Computed values

monolayer Mo₀.₇₅W₀.₂₅Te₂ stacked on monolayer WSSe / r2SCAN+rVV10 with HSE06 band edges (remark: this method failed a lab check: barrier for holes) / valence band offset (WSSe relative to Mo₀.₇₅W₀.₂₅Te₂): -0.215 eV
I4/mmm Ba2SnO4(001) on Fm-3m PbS(100) / r2SCAN+rVV10 / work of interfacial separation: 0.883 J/m^2 / closest atomic contact across the interface: 2.69 Å / potential step due to the interface dipole: -2.06 eV
W(110) on an Al₂O₃(100) (β-gallia type) substrate / r2SCAN+rVV10 / interlayer distance at the interface: 2.43 Å
LaOI on ZrSe3 / r2SCAN+rVV10 with HSE06 band edges (remark: this method failed a lab check: barrier for holes) / valence band offset (ZrSe₃ relative to LaOI): 1.20 eV
MgAg(111) (Pm3̄m) on top of LaOF(101) (P4/nmm) / r2SCAN+rVV10 / closest atomic contact across the interface: 1.99 Å / potential step due to the interface dipole: 0.811 eV
In₂Si₂O₇(110) (C2/m) on top of HfSe₂(0001) (P3̄m1) / r2SCAN+rVV10 / work of interfacial separation: 0.363 J/m^2 / closest atomic contact across the interface: 2.96 Å / potential step due to the interface dipole: 0.699 eV
Cd₂GeSiAs₄ in I4̄ / r2SCAN+rVV10 / bulk modulus B: 67 GPa
Fm-3m CoSi2(111) on R-3m Sb2Te2Se(0001) / r2SCAN+rVV10 (remark: this method failed a lab check: work of separation) / work of interfacial separation: 0.419 J/m^2
Dy(0001) (P6₃/mmc) on top of TiC(100) (Fm3̄m) / r2SCAN+rVV10 / work of interfacial separation: 2.89 J/m^2 / closest atomic contact across the interface: 2.40 Å / contact potential difference: -1.25 eV
Si(110) (Fd3̄m) on K₂O(110) (Fm3̄m), lattice match 3 / r2SCAN+rVV10 with HSE06 band edges / valence band offset (Si relative to K₂O): 2.32 eV / conduction band offset (Si relative to K₂O): 0.219 eV
Ca₃BN₃(110) (P4/mmm) on top of CaMoO₄(001) (I4₁/a) / r2SCAN+rVV10 / work of interfacial separation: 0.951 J/m^2 / closest atomic contact across the interface: 1.92 Å / potential step due to the interface dipole: -1.55 eV
ML TiS₃ on an Au(110) electrode / r2SCAN+rVV10 / W_ad (unrelaxed): 0.773 J/m^2 / equilibrium interlayer distance d_eq: 2.62 Å / WF of the contact: 5.06 eV / vacuum level with the sheet relative to that without it: -0.125 eV
Pt₂Si(112) (I4/mmm)/AlInP₂(112) (P4̄m2) [zincblende (110)] interface / r2SCAN+rVV10 with HSE06 band edges (remark: this method failed a lab check: a barrier's change between two metals on one substrate) / electron injection barrier: 0.987 eV / hole injection barrier: 1.20 eV
P6222 TaGe2(0001) on I4/mmm VNi3(001), fit 3 / r2SCAN+rVV10 / work of interfacial separation: 4.63 J/m^2 / closest atomic contact across the interface: 2.33 Å / contact potential difference: -0.352 eV
Fm-3m K2Pt(111) on I-42d CuGaS2(103), fit 2 / r2SCAN+rVV10 / work of interfacial separation: 1.00 J/m^2 / closest atomic contact across the interface: 2.35 Å / potential step due to the interface dipole: -2.73 eV
Be on Cd2SeTe(001) / r2SCAN with HSE06 band edges (remark: this method failed a lab check: a barrier's change between two contacts on one III–V crystal; this method failed a lab check: a barrier's change between two nitrides or other such compounds on Si or Ge) / electron injection barrier: -0.0462 eV / hole injection barrier: 1.14 eV
Mo₂GaC(0001) (P6₃/mmc) on top of SiGe(110) (F4̄3m) / r2SCAN+rVV10 / closest atomic contact across the interface: 2.49 Å / potential step due to the interface dipole: -0.00947 eV
amorphous Be0.9In0.1O1.05 on 4H-SiC / dielectric-dependent PBE0 (remark: a learned potential made the glass) / calculated gate dielectric bandgap: 6.21 eV
AlSb(110) (F4̄3m) on top of Ba₅Sb₄(001) (Cmce) / r2SCAN+rVV10 / work of interfacial separation: 0.536 J/m^2 / closest atomic contact across the interface: 2.82 Å / potential step due to the interface dipole: 1.96 eV
Fm-3m Li2S(111) on P-6m2 InSe(0001) / r2SCAN+rVV10 with HSE06 band edges / valence band offset (Li₂S relative to InSe): 0.376 eV / conduction band offset (Li₂S relative to InSe): 3.60 eV
Au(111) (Fm3̄m) on top of MoTe₂(0001) (P6₃/mmc) / r2SCAN+rVV10 / closest atomic contact across the interface: 2.81 Å / potential step due to the interface dipole: 0.843 eV
Lu₅Si₃ contact to Ge(111) / DFT (r2SCAN) / areal energy density of the interface: -0.0317 J/m^2
R-3m Ti5Al2C3(0001) on Fm-3m Cu(111) / r2SCAN+rVV10 / work of interfacial separation: 4.18 J/m^2 / closest atomic contact across the interface: 2.45 Å / contact potential difference: -0.0884 eV
2L-HfTeS / r2SCAN+rVV10 / interlayer normal stiffness: 52.3 GPa/nm / shear stiffness: 15.3 GPa/nm / vertical distance between the layers' facing surface atoms: 3.23 Å